First-principles data

- monoclinic HfO2 [P2_1/c, No. 14], oxygen divacancy (v_O–v_O), charge -1, spin 1/2, on the O site with 4 Hf at a mean 2.20 Å and the O site with 4 Hf at a mean 2.20 Å, about Ci symmetry, nucleus: Hf with 5 O at 2.05 to 2.25 Å, with the most spin, mean of 2 alike: HSE06 (remark: hardly checked against measurements for such a metal; the orbital term is left out, and may be large; the isotropic part lacks core polarization) hafnium-177 hyperfine interaction tensor eigenvalue closest to zero 1.02 MHz, principal component of A(¹⁷⁷Hf) with the second-largest magnitude 16.9 MHz, ¹⁷⁷Hf principal hyperfine coupling constant (largest in magnitude) 23.9 MHz